First-principles data

r²SCAN+SOC run on InBiF4 (C2/c, monoclinic) finished: hole mass (harmonic mean over directions) = 0.968 m_e
r²SCAN+SOC run on ZnLi2SiS2Te2 (C2, monoclinic) (remark: doubtful) finished: mean electron effective mass = 0.33 electron masses